Calculated properties

At the DD-PBE0 on HSE06 geometries level, a tungsten substitutional on indium neighboring an indium monovacancy in monoclinic IGZO (InGaZnO4) in P2/m (Ga and Zn ordered in rows, charge +1, spin 1/2, on the In site with 6 O at a mean 2.19 Å and the In site with 6 O at a mean 2.19 Å, about C1 symmetry, nucleus: In with 6 O at 2.12 to 2.25 Å, 2.22 Å from the atom with the most spin) shows an indium-115 quadrupole coupling constant eQV_zz/h of 161 MHz and a Voronoi atomic spin population ρ of -0.005 electrons. At the transition-state theory on rev-vdW-DF2//r²SCAN+rVV10 level, the reaction RuO4 → RuO3* + O* at a full inhibitor layer of 2,2,6,6-tetramethyl-3,5-heptanedione (enol) (bound by Hthd → C11H19O2* + ½ H2; 1.9 per nm²) on clean Ru(0001) (1.57 nm² surface unit cell, gas-phase pressure of 10 Pa) (remark: not checked against measurements; from a constrained structure, not a true saddle; other bonds change too; the inhibitors move aside, over an unknown barrier; the top may be a constrained point on the way into the layer; with estimated vibrations) shows a log10 of the backward rate constant (s⁻¹) at 250 °C of -29.5. According to r²SCAN+rVV10, the band of the bend of OH bonded to Si (the lower in wavenumber of 2 such; 2 modes per cell) at the reacting site after the step Hf-O-H* + HfCl4 → Hf-O-HfCl3* + HCl (earlier: HfCl4 binds at O-H and loses Cl as HCl, then H2O replaces the grafted group's Cl with OH, releasing HCl (three times)) on low-cristobalite SiO2(101) (single-silanol coverage: 4.9 nm⁻²) (1.6 nm² supercell) (remark: the product may have lower forms; less sure, as it couples to atoms that were held) has a relative contribution of the named vibration to the band of 78 %. According to transition-state theory on optB88-vdW//r²SCAN+rVV10, the reaction Si(nBu)(OH)3 → Si(nBu)(OH)2* + OH* (Si(nBu)(OH)3 = butyltrihydroxysilane) on clean Cu(111) (0.88 nm² surface unit cell, gas-phase pressure of 10 Pa) (remark: r2SCAN+rVV10 missed its lab check on sticking probabilities; crowded by its periodic images; with estimated vibrations) has a log10(k/s⁻¹) from the adsorbed state at 250 °C of -0.4. At the scalar-relativistic MP2 level, a free pair of neutral hydrogen and rhodium atoms (lowest state found, impact parameter b = 0, vs. E_cm) (remark: not checked against measurements) shows an apsis of the collision at 1000 eV of 0.1903 Å and an apsis of the collision at 3000 eV of 0.1021 Å. At the CCSD(T)//ωB97X-D3(BJ) level, the gas-phase dissociative ionization e⁻ + PCl2(OEt) → PCl(OEt)⁺ + Cl + 2 e⁻ (remark: not checked against measurements) shows a minimum energy thermochemically required for the reaction at 0 K of 10.86 eV. According to r2SCAN, an O atom (neighbours In at 2.10 Å (which has 5 O), In at 2.12 Å (5 O), In at 2.20 Å (5 O); 5.63 Å from the defect) at an O vacancy holding one H (charge 0; as H on metal; the missing O was bonded to 2 In, 1 Ga and 1 Zn; nearest metals Zn at 2.0 Å, In at 2.3 Å, In at 2.3 Å, Ga at 2.3 Å and Ga at 3.3 Å) in non-crystalline In–Ga–Zn oxide with [In]:[Ga]:[Zn] = 4:1:1 (remark: a learned potential made the glass; it may ionize in a larger cell; this form is never the stable one in HSE06) has a site-projected s spin magnetisation (PAW sphere) of 0.007 electrons and a p-projected spin density integrated over the atomic PAW sphere of 0.042 electrons. According to CCSD(T)//ωB97X-D3(BJ), the gas-phase dissociation ZnMeF → ZnMe + F (remark: not checked against measurements) has a BDE(0 K) of 5.63 eV. According to r²SCAN+rVV10, the polar Pca2₁ phase of Hf0.5Zr0.5O2 with 6.25 cat.% Sn (at zero stress, one Hf15Zr15Sn2O64 SQS realization, spatially uniform switching, roles of polar and spacer layers exchanged) (remark: not checked against measurements) has an energy of the switched state referenced to the as-built state, dopants staying on the same sites of 0.1 meV per formula unit and a ferroelectric polarization P_s along c, half of the total reversal 2P_s of 52.0 μC cm⁻². At the rev-vdW-DF2 level, ScHBr2* + H* → ScBr2* + H2* on Al3Sc(111) (Al/Sc termination) (remark: this method puts whole depositions too far uphill) shows a reaction energy with each species adsorbed separately of 0.50 eV. According to LC-ωPBE-D3(BJ)/SMD//B3LYP-D4, the aqueous cleavage of the Si-O bond of Si(OSi(OH)3)2(OH)-OSi(OH)3 (a cluster model of SiO2) by F⁻ (3 further explicit waters, etchant at 1 mol/L, associative path) (remark: this method missed its lab check; the change with temperature is unreliable) has a log₁₀(k_TST/s⁻¹) per bond (80 °C, [etchant] = 1 M) of 1.2. At the r²SCAN+rVV10 level, a 6-atom Au cluster on bare β-Mo2N(001) (lowest form found, unreacted with the surface) (remark: this method missed its lab check; the slab's magnetism may be an artefact; the flat form isn't level) shows an energy released per atom when isolated adatoms aggregate into the cluster (positive if exothermic) of -0.06 eV, a binding energy of one atom to the rest of the adsorbed cluster, relative to an isolated adatom (positive if bound) of -0.64 eV, a formation energy per atom with respect to bulk metal of -0.11 eV, an E_b/n relative to isolated gas-phase atoms (positive = bound) of 3.93 eV, a reaction energy for dissociation into adsorbed fragments of 4 and 2 atoms of 1.68 eV and a reaction energy for dissociation into adsorbed fragments of 3 and 3 atoms of 0.78 eV. At the HSE06 level, interstitial iron in monoclinic hafnium oxide (charge +2, spin 2, about Ci symmetry, nucleus: O with 1 Fe at 1.94 Å and 3 Hf at 2.16 to 2.21 Å, 1.94 Å from the atom with the most spin, mean of 2 alike) shows a smallest-magnitude principal value of the ¹⁷O hyperfine tensor of -8.84 MHz, a principal component of A(¹⁷O) with the second-largest magnitude of -10.0 MHz, a largest-magnitude principal value of the ¹⁷O hyperfine tensor of -14.2 MHz and a core spin-polarisation contribution to A_iso(¹⁷O) of 2.98 MHz. According to ωB97M-V//ωB97X-D3(BJ), the product complex of the gas-phase silylation Ru(MeCp)2 + SiH4 → Ru(MeCp)(SiH3) + MeCpH (singlet; MeCpH: 1-methylcyclopentadiene) (remark: not checked against measurements) has a ΔH_298 with respect to the isolated reactants of 45.7 kJ mol⁻¹. According to r2SCAN, a Ga atom (bonded to 4 O; 2.77 Å from the defect) at interstitial H (charge +1; as a hydroxyl; nearest metals Ga at 2.5 Å, Zn at 2.6 Å, Zn at 2.6 Å, Zn at 2.7 Å and Zn at 2.7 Å) in non-crystalline In–Ga–Zn oxide with [In]:[Ga]:[Zn] = 1:3:2 (remark: such values missed their lab check; a learned potential made the glass) has a ⁷¹Ga quadrupolar coupling constant C_Q of 11.0 MHz and an electric field gradient asymmetry parameter of 0.69. At the HSE06 on r²SCAN geometries level, an O atom (bonded to 2 In and 2 Zn at 1.99 to 2.18 Å) in non-crystalline In–Ga–Zn oxide with [In]:[Ga]:[Zn] = 2:1:2 (non-defective cell, melt-quench realization 1) (remark: such values missed their lab check; a learned potential made the glass) shows a ¹⁷O quadrupole coupling constant (C_Q) of -2.44 MHz. At the r2SCAN level, substitutional F at the O site in amorphous In2O3 (Q = +1, fluoride ion, CN = 3, r(In–F) = 2.19/2.30/2.31 Å) (remark: a learned potential made the glass) shows a highest harmonic vibrational frequency of the defect atoms (host fixed) of 335 1/cm and a QTAIM charge of that F atom of -0.79 e. According to r²SCAN+rVV10, an inhibitor layer of butanal (bound by butanal + H* → C4H9O*) on Si(100)-(2×1), with one H on each dimer atom (1.18 nm² cell, 0.8 molecules per nm²) (remark: this layer may not form) has a highest occupied state of the slab referenced to the vacuum level of -5.07 eV and a slab CBM vs. vacuum of -3.43 eV. At the CCSD(T)//ωB97X-D3(BJ) level, the gas-phase dissociation CI2 → CI + I (remark: not checked against measurements) shows a BDE(0 K) of 2.04 eV. According to r2SCAN, a Zn atom (bonded to 4 O; 3.74 Å from the defect) at an O vacancy holding one H (charge -1; as H on metal; the missing O was bonded to 4 Zn; nearest metals Zn at 1.5 Å, Zn at 1.7 Å, In at 2.1 Å, Zn at 2.7 Å and Zn at 3.3 Å) in amorphous In-Ga-Zn oxide (In:Ga:Zn = 1:1:4) (remark: such values missed their lab check; a learned potential made the glass; it may ionize in a larger cell; metals trap two of the electrons, and in HSE06 such forms are almost never as stable as charge +1) has an electric quadrupole interaction constant C_Q(⁶⁷Zn) of -14.7 MHz and an electric field gradient asymmetry parameter of 0.70. At the rev-vdW-DF2 level, S-site W in free-standing 2H-MoS2 single layer (remark: such values missed their lab check) shows an ε(+2/+1) − E_v of -0.46 eV, an E_c − ε(+2/+1) of 2.18 eV, a (+2/+1) transition level referenced to vacuum of -6.62 eV, an ε(+1/0) − E_v of 0.72 eV, an E_c − ε(+1/0) of 1.01 eV and a (+1/0) transition level referenced to vacuum of -5.44 eV. According to PW6B95-D3(BJ)//ωB97X-D3(BJ), the gas-phase reaction HfCp2Cl2 + cyclo[NHSiH2NHSiH2] → Hf(NHSiH2NHSiH2(cyclo[CHCHCHCHCH]))CpCl2 (second reactant: a molecular model of a silazane ring of two Si; surface modeled: silicon nitride) (remark: not checked against measurements; the new group bends back onto the metal, which a surface may not allow; a structure keeps a stray imaginary mode) has a H(products) − H(reactants) at 298 K of 5.3 kJ mol⁻¹. According to r²SCAN+rVV10, an unsupported 6-cation-layer (010) slab cleaved from ferroelectric o-Hf0.5Zr0.5O2 (Pca21) (P ∥ c, alternating Hf/Zr planes, 1 HCl(ads)/27 Å² on each face) (remark: not checked against measurements) has a bulk-normalized polar displacement at the slab center (component along the bulk polarization) of 108 %, a size of the in-plane polar shift between the cation and anion sublattices in the middle of the film of 0.313 Å and a magnitude of the out-of-plane cation off-centering relative to the anions at the slab center of 0.000 Å. According to r²SCAN+rVV10, O3 on clean hexagonal La2O3(0001) (molecularly adsorbed at 0.83 per nm²) has a surface deformation energy of 1.93 eV, an E(adsorbate in adsorbed geometry) − E(relaxed free adsorbate) of 0.40 eV, an interaction energy of the deformed adsorbate and surface of -3.61 eV, a non-local van der Waals contribution to the adsorption energy of -0.21 eV, a ΔE_ZPE on adsorption of 0.02 eV and a highest harmonic wavenumber of the adsorbate of 1052 1/cm. According to transition-state theory on r²SCAN+rVV10, the reaction HfCp(NMe2)3 → C11H22HfN3* + H* (by C-H scission; HfCp(NMe2)3 = (cyclopentadienyl)tris(dimethylamido)hafnium) at a full inhibitor layer of 2,2,6,6-tetramethyl-3,5-heptanedione (enol) (bound by Hthd → C11H19O2* + ½ H2; 1.3 per nm²) on clean W(110) (1.48 nm² surface unit cell, gas-phase pressure of 10 Pa) (remark: not checked against measurements; a product has no bond to the surface, and might desorb; with estimated vibrations) has a log10 of the backward rate constant (s⁻¹) at 250 °C of 9.3. According to r²SCAN-D4//PBE0-D3(BJ), the gas-phase reaction Hf(SiH3)(NMe2)3 → Hf(SiH3)(NMe2)2 + NMe2 (remark: not checked against measurements) has a bond dissociation enthalpy at 298 K of 395.2 kJ mol⁻¹. At the r²SCAN-D4/SMD//B3LYP-D4 level, the scission of the Si-N bond of SiF3-N(SiH3)2 (a Si3N4 model cluster) by H2PO4⁻ in aqueous solution (3 additional explicit water molecules, 1 M etchant, associative mechanism, second alternative to the lowest pathway found) (remark: this method missed its lab check; ωB97M-V's Si-N barriers are far below those from measured etch rates) shows a ΔG‡ at 25 °C (maximum rise in G from the reactants or any prior minimum) of 40.3 kJ mol⁻¹. According to harmonic transition-state theory on optB88-vdW//rev-vdW-DF2, the reaction Ni(CH3N(CH3)CH2C(CH3)O)(dmap)* → Ni(dmap)* + CH3N(CH3)CH2C(CH3)O* on Si-terminated NiSi2(111) (dmap: 1-dimethylamino-2-propoxide) (remark: the same calculation in rev-vdW-DF2 missed its lab check on barriers) has a log10 k_f(200 °C) in s⁻¹ of 8.9, a log10 k_f(300 °C) in s⁻¹ of 9.6, a log10 k_f(400 °C) in s⁻¹ of 10.1 and a log10 of the backward rate constant in site⁻¹ s⁻¹ at 300 °C and unit coverages of -0.7. At the HISS level, F on O's site in amorphous In-Zn oxide (In:Zn = 5:1) (at an O site originally bonded to In at 2.08 Å, In at 2.13 Å, In at 2.17 Å, In at 2.27 Å, Fermi level at the conduction band minimum, against ½F2 and ½O2) (remark: a learned potential made the glass; not checked against measurements; one site in one model; includes a lasting rearrangement of the glass) shows an E^f (q = +1) of -1.23 eV. According to B3LYP-D4/C-PCM, the first intermediate in the aqueous cleavage of the Si-O bond of Si(OH)2F-OSiH3 (a cluster model of SiO2) by water (helped by F⁻) (3 further explicit waters, etchant at 1 mol/L, associative path; at this point: adduct) has a Si(central)–O(leaving) bond length of 1.663 Å. At the a mean-field microkinetic model on r²SCAN+rVV10//rev-vdW-DF2 (worse than guessing on published processes) level, thermal ALD of NiSi on Ni/Si-terminated NiSi(111) from Ni(Me-amd)2, then SiCl4, then H2 (doses: 10 Pa for 2 s then 100 Pa for 10 s then 100 Pa for 10 s, with 5 s purges, Me-amd: N,N'-dimethylacetamidinate) (remark: this model missed its lab check; growth from the precursor alone may be false; the precursor already loosens a ligand as it lands; the model has no sink for the precursor's carbon, so any that stays limits growth; unlimited, CVD-like growth from an endless supply of gas, off the film's composition, with solid C favoured) shows a net Ni growth per cycle at 200 °C of 4.1 atoms/nm², a net Si growth per cycle at 200 °C of 0.021 atoms/nm², a net Ni growth per cycle at 300 °C of 100 atoms/nm², a net Si growth per cycle at 300 °C of 0.00 atoms/nm², a net Ni growth per cycle at 400 °C of 3100 atoms/nm² and a net Si growth per cycle at 400 °C of 0.00 atoms/nm². According to r2SCAN, cubic AgCd in Pm-3m (remark: not checked against measurements; the lattice has imaginary phonons at 295 K in one or more functionals) has an areal ballistic conductance for transport normal to the (001) plane of 0.828 ×10¹⁵ S/m², an areal ballistic conductance for transport normal to the (110) plane of 0.804 ×10¹⁵ S/m², an areal ballistic conductance for transport normal to the (111) plane of 0.854 ×10¹⁵ S/m² and a mean ballistic G/A, averaged over all planes of 0.826 ×10¹⁵ S/m².